First-principles data

YC in No. 63, lattice parameters set to YB values / HSE03 / theoretical energy gap: 0.00 eV
RbCdInF6 in P312 / r²SCAN+D3(BJ)-ATM / low-frequency dielectric constant: 5.1